Calculated properties

formula & system & functional & distance from the As atom to its nearest neighbour, Zn (charge +1) [Å] & distance from the As atom to its nearest neighbour, Zn (charge 0) [Å] & distance from the As atom to its nearest neighbour, Zn (charge -1) [Å] \\
\hline
zinc(II) selenide (ZnSe) & As in an interstitial position & HSE & 2.32 & 2.34 & 2.31 \\